Computed values

- CoAl(110) on YF3(111) (β-YF3 structure): r2SCAN+rVV10 interface spacing 1.93 angstrom
- interface of CaSnO3 with CaGe0.25Hf0.75O3 on CaGe0.25Hf0.75O3(001): a dielectric-dependent hybrid with spin–orbit coupling valence band lineup (CaSnO3 measured from CaGe0.25Hf0.75O3) -0.439 eV, computed band gap Eg of CaSnO3 5.119 eV, computed band gap Eg of CaGe0.25Hf0.75O3 6.507 eV
- film of Bi(0001) on Al-terminated 312 MAX-type Ti3AlC2(0001): r2SCAN+rVV10 separation work 0.83 J/m², adhesion work (no more than twice the surface energy of the metal) 0.62 J/m², wetting angle 0 degrees, interface spacing 2.56 angstrom
- Co2FeGa(110)/HfGeTe4(010): r2SCAN+rVV10 with HSE06 band edges (remark: this method failed a lab check: a barrier's change between two metals on one substrate) φBn 0.75 eV, φBp -0.09 eV
- amorphous Zr0.6Al0.4O1.1N0.47/GaN interface: r2SCAN with hybrid band edges (remark: a learned potential made the glass) valence band discontinuity (hole barrier) 0.128 eV
- ZrMo2(110)/BP(110): r2SCAN+rVV10 with HSE06 band edges (remark: this method failed a lab check: a barrier's change between two metals on one substrate) φBn 0.73 eV, φBp 1.22 eV
- P63/mmc BN(0001) on P-4m2 InGaSb2(100) [zincblende (110)]: r2SCAN+rVV10 ideal work of separation (W_sep) 0.23 J/m², minimum interfacial distance 3.68 angstrom, interface dipole (ID) -0.18 eV
- CoSi2 on 6H-SiC(000-1): r2SCAN specific interfacial energy 1.64 J/m²